gas-phase reaction Li(EtCp) → Li + EtCp by PBE0-D3(BJ) -> shortest Li–C bond distance to the departing ligand in the reactant 2.077 angstrom, upper end of the range of Li–C distances to the leaving ligand in the optimized reactant structure 2.097 angstrom, total Wiberg-Mayer bond index to the leaving ligand 0.24, Bader charge of the leaving ligand in the reactant -0.87 e, D_e (frozen fragment geometries) 359 kJ mol⁻¹